Computed values

At the r2SCAN+SOC level, MoZr3Si2 (Cmmm) shows an electronic DOS in a window of about ±0.2 eV centered on the Fermi energy of 0.666 states/eV per atom.